DFT results

[transition-state theory on HSE06-D3(BJ)//r²SCAN+rVV10] (0001)-oriented β-Si₃N₄ surface exposing 6.0 Si-H sites/nm² and 6.0 NH sites/nm², reaction Si-H* + BuSH → Si-SBu* + H2 (BuSH = butanethiol), 1.50 nm² periodic slab, gas held at 10 Pa (remark: r2SCAN+rVV10 missed its lab check on sticking probabilities): log10 of the net rate per site in s⁻¹, ignoring competing reactions (150 °C) = -17.9, log10 of the net rate per site in s⁻¹, ignoring competing reactions (250 °C) = -14.7, log10 of the net rate per site in s⁻¹, ignoring competing reactions (350 °C) = -12.4, log10 of the net rate per site in s⁻¹, ignoring competing reactions (450 °C) = -10.8
[transition-state theory on HSE06-D3(BJ)//r²SCAN+rVV10] amorphous SiO₂ with 4.1 OH/nm², reaction O-H* + HfCl4 → O-HfCl3* + HCl at a full inhibitor layer of trimethoxy(propyl)silane (bound by Si(nPr)(OMe)3 + H* → SiC5H13O2* + CH4O; 2.8 per nm²), 1.45 nm² periodic slab, gas held at 10 Pa (remark: not checked against measurements; an unconfirmed saddle; one patch of a glass that a learned potential made; the separated products may be too high; the slab has a lower form; with estimated vibrations): log10 of the net rate per site in s⁻¹, ignoring competing reactions (150 °C) = -3.6, log10 of the net rate per site in s⁻¹, ignoring competing reactions (250 °C) = -3.1, log10 of the net rate per site in s⁻¹, ignoring competing reactions (350 °C) = -2.9
[transition-state theory on r²SCAN+rVV10] clean Cu(111) surface, reaction Ru(tmm)(CO)3 → Ru(tmm)(CO)2* + CO* (Ru(tmm)(CO)3 = tricarbonyl(trimethylenemethane)ruthenium) at a full inhibitor layer of diethyl sulfide (bound by Et2S → C4H9S* + ½ H2; 2.7 per nm²), 1.48 nm² periodic slab, gas held at 10 Pa (remark: not checked against measurements; the inhibitors move aside, over an unknown barrier; the product can fall back, so it assumes a further step that takes 1 s; the top may be a constrained point on the way into the layer; with estimated vibrations): log10 of the net rate per site in s⁻¹, ignoring competing reactions (150 °C) = -15.4, log10 of the net rate per site in s⁻¹, ignoring competing reactions (250 °C) = -15.0, log10 of the net rate per site in s⁻¹, ignoring competing reactions (350 °C) = -14.7
[transition-state theory on r²SCAN+rVV10] clean Ru(0001) surface, reaction Hf(NEtMe)4 → C12H31HfN4* + H* (by C-H scission; Hf(NEtMe)4 = tetrakis(ethylmethylamido)hafnium) at a full inhibitor layer of pyridine (bound by pyridine → pyridine*; 2.5 per nm²), less one molecule per cell,, 1.57 nm² periodic slab, gas held at 10 Pa (remark: not checked against measurements; assumes that the H is carried off; with estimated vibrations): log10 of the net rate per site in s⁻¹, ignoring competing reactions (150 °C) = 3.4, log10 of the net rate per site in s⁻¹, ignoring competing reactions (250 °C) = 1.6, log10 of the net rate per site in s⁻¹, ignoring competing reactions (350 °C) = 0.2
[transition-state theory on r²SCAN+rVV10] amorphous HfO₂ with 6.7 OH/nm², reaction HfI4 → HfI4* (between the inhibitors) at a full inhibitor layer of (dimethylamino)trimethylsilane (bound by SiMe3(NMe2) + H* → SiC3H9* + C2H7N; 2.5 per nm²), less one molecule per cell,, 1.19 nm² periodic slab, gas held at 10 Pa (remark: not checked against measurements; a higher saddle may lie on the way; a lower path may exist; from a constrained structure, not a true saddle; one patch of a glass that a learned potential made; the product can fall back, so it assumes a further step that takes 1 s; the top may be a constrained point on the way into the layer; with estimated vibrations): log10 of the net rate per site in s⁻¹, ignoring competing reactions (150 °C) = 2.8, log10 of the net rate per site in s⁻¹, ignoring competing reactions (250 °C) = 2.3, log10 of the net rate per site in s⁻¹, ignoring competing reactions (350 °C) = 0.8
[transition-state theory on optB88-vdW//r²SCAN+rVV10] hydroxylated monoclinic ZrO₂ (1̄11) surface with a bridging OH density of 4.5 nm⁻², reaction O-H* + Mo(MeCp)(CO)2(NO) → O-Mo(CO)2(NO)* + MeCpH (Mo(MeCp)(CO)2(NO) = dicarbonyl(methylcyclopentadienyl)(nitrosyl)molybdenum), 1.33 nm² periodic slab, gas held at 10 Pa (remark: r2SCAN+rVV10 missed its lab check on sticking probabilities; with estimated vibrations): log10 of the net rate per site in s⁻¹, ignoring competing reactions (150 °C) = -0.2, log10 of the net rate per site in s⁻¹, ignoring competing reactions (250 °C) = -0.5, log10 of the net rate per site in s⁻¹, ignoring competing reactions (350 °C) = -0.7, log10 of the net rate per site in s⁻¹, ignoring competing reactions (450 °C) = -0.8
[transition-state theory on rev-vdW-DF2//r²SCAN+rVV10] clean Mo(110) surface, reaction Mo(cht)(CO)3 → Mo(cht)(CO)2* + CO* (Mo(cht)(CO)3 = tricarbonyl(cycloheptatriene)molybdenum) at a full inhibitor layer of pyridine (bound by pyridine → C5H4N* + ½ H2; 4.6 per nm²), less one molecule per cell,, 1.54 nm² periodic slab, gas held at 10 Pa (remark: not checked against measurements; a spectator ligand has slipped on or left its metal; from a constrained structure, not a true saddle; the inhibitors move aside, over an unknown barrier; the top may be a constrained point on the way into the layer; with estimated vibrations): log10 of the net rate per site in s⁻¹, ignoring competing reactions (150 °C) = -13.9, log10 of the net rate per site in s⁻¹, ignoring competing reactions (250 °C) = -11.9, log10 of the net rate per site in s⁻¹, ignoring competing reactions (350 °C) = -10.5
[transition-state theory on optB88-vdW//r²SCAN+rVV10] clean W(110) surface, reaction Hf(OtBu)4 → C16H35HfO4* + H* (by C-H scission; Hf(OtBu)4 = tetrakis(tert-butoxo)hafnium) at a full inhibitor layer of butanal (bound by butanal → C4H7O* + ½ H2; 4.0 per nm²), 1.48 nm² periodic slab, gas held at 10 Pa (remark: not checked against measurements; assumes that the H is carried off; with estimated vibrations): log10 of the net rate per site in s⁻¹, ignoring competing reactions (150 °C) = -25.5, log10 of the net rate per site in s⁻¹, ignoring competing reactions (250 °C) = -22.1, log10 of the net rate per site in s⁻¹, ignoring competing reactions (350 °C) = -19.7
[transition-state theory on ωB97M-V//r²SCAN+rVV10] H/Si(110) (1 H on each first-layer Si), reaction Si-H* + SiH3Cl → Si-SiH2Cl* + H2, 1.25 nm² periodic slab, gas held at 10 Pa (remark: r2SCAN+rVV10 missed its lab check on sticking probabilities; with estimated vibrations): log10 of the net rate per site in s⁻¹, ignoring competing reactions (150 °C) = -26.2, log10 of the net rate per site in s⁻¹, ignoring competing reactions (250 °C) = -20.9, log10 of the net rate per site in s⁻¹, ignoring competing reactions (350 °C) = -17.4, log10 of the net rate per site in s⁻¹, ignoring competing reactions (450 °C) = -14.8
[transition-state theory on r²SCAN+rVV10] amorphous Al₂O₃ with 7.2 OH/nm², reaction O-[C3H9Si]* + MoO2Br2 → O-MoO2Br* + [C3H9Si]Br at a full inhibitor layer of (dimethylamino)trimethylsilane (bound by SiMe3(NMe2) + H* → SiC3H9* + C2H7N; 2.7 per nm²), less one molecule per cell,, 1.11 nm² periodic slab, gas held at 10 Pa (remark: not checked against measurements; one patch of a glass that a learned potential made; the slab has a lower form; with estimated vibrations): log10 of the net rate per site in s⁻¹, ignoring competing reactions (250 °C) = -2.7, log10 of the net rate per site in s⁻¹, ignoring competing reactions (400 °C) = -1.8, log10 of the net rate per site in s⁻¹, ignoring competing reactions (550 °C) = -1.5
[transition-state theory on rev-vdW-DF2//r²SCAN+rVV10] TiN (100), bare, reaction MoOF4 → MoOF3* + F* at a full inhibitor layer of butanethiol (bound by BuSH → C4H9S* + ½ H2; 5.6 per nm²), 1.78 nm² periodic slab, gas held at 10 Pa (remark: not checked against measurements; from a constrained structure, not a true saddle; its electronic state is in doubt; other bonds change too; the adsorbed precursor is ionized, so this holds only at about one per cell; the inhibitors move aside, over an unknown barrier; the reference layer relaxed to a lower form; the top may be a constrained point on the way into the layer; with estimated vibrations): log10 of the net rate per site in s⁻¹, ignoring competing reactions (250 °C) = -10.2, log10 of the net rate per site in s⁻¹, ignoring competing reactions (400 °C) = -8.1, log10 of the net rate per site in s⁻¹, ignoring competing reactions (550 °C) = -8.7
[transition-state theory on r²SCAN+rVV10] AlN(0001), with NH2 on three in four of the top Al atoms and NH3 on the rest, reaction N-H* + HfI4 → N-HfI3* + HI, 1.00 nm² cell, gas at 10 Pa (remark: this method missed its lab check on sticking probabilities; the adsorbed by-product has given its proton to another atom; the polar slab has an unscreened field): log10 of the net rate per site in s⁻¹, ignoring competing reactions (150 °C) = 4.0, log10 of the net rate per site in s⁻¹, ignoring competing reactions (250 °C) = 3.9, log10 of the net rate per site in s⁻¹, ignoring competing reactions (350 °C) = 3.9, log10 of the net rate per site in s⁻¹, ignoring competing reactions (450 °C) = 3.9